Calculated properties

Crystal, Symmetry, System, Method, Remark, Result
gallium arsenide (GaAs), -, "antimony incorporated on the gallium sublattice, 12.5% Sb-doped", PBE0, doubtful, net spin magnetization integrated over the cell 0.248 μ_B; maximum site-projected spin moment 0.015 μ_B
intermetallic Ti6ZnGa, Pm-3, -, PBEsol+DMFT, -, largest lasting magnetic moment of any d shell in the paramagnetic regime 0.194 μ_B; max. instantaneous d moment 1.680 μ_B; mass enhancement m*/m 1.227
Ti2NbC2N, I4mm, -, DFT-PBEsol, -, DOS within ~0.4 eV of EF 0.333 states/eV per atom
hexagonal WSi2, P6222, "Rh substituting for Si, 1 in 18", DFT-r2SCAN, -, unit cell dimension a 4.649 Å; cell parameter along the c axis 6.504 Å; average of the 10 shortest interatomic distances from the doping site 2.616 Å; volumetric strain based on volume per atom 1.352 %
scandium vanadium oxide (Sc2V2O7), C2/m, "manganese incorporated on the scandium sublattice, 1 out of 6", mBEEF, -, net spin magnetization integrated over the cell 9.999 μ_B; maximum site-projected spin moment 4.371 μ_B
zirconium iridium arsenide (ZrIrAs), Imm2, "(100) surface plane, t_film = 4.1 Å", vdW-DF-cx, -, calculated bandgap energy 0.00 eV
filled skutterudite BaPt4Ge12, -, "aluminum incorporated on the platinum sublattice, 1 out of 8", DFT-HSE06, -, DOS within ~0.4 eV of EF 0.395 states/eV per atom
yttrium rhodium tin silicide (Y3Rh9Sn3Si2), P-62m, "scandium incorporated on the yttrium sublattice, 1 out of 6", DFT-PBEsol, -, DOS within ~0.4 eV of EF 0.298 states/eV per atom
intermetallic Sc4Pd2AuGa(10-10) surface, R-3m, t_film = 5.4 Å, MS1, -, DOS within ~0.2 eV of EF 0.726 states/eV per atom
magnesium cadmium oxide (Mg2CdO3), Cc, -, DFT-r2SCAN, -, unit cell dimension a 5.772 Å; lattice parameter b 10.07 Å; cell parameter along the c axis 5.730 Å
bismuth scandium telluride (BiScTe3), R3m, "free-standing 2D crystal, 2 ML", HSE06+D3, doubtful, EA 5.18 eV
intermetallic MgPtPdAl(110) surface, F-43m, t_film = 8.7 Å, r2SCAN+SOC, -, workfunction 4.49 eV